Formula  Space group  Method  Remark  Energy of mixing from BaSn2O3 and SrSn2O3 in the Cmcm structure [meV/atom]
BaSrSn4O6  No. 38  AM05  doubtful: it includes the strain energy of another functional's geometry  -0.738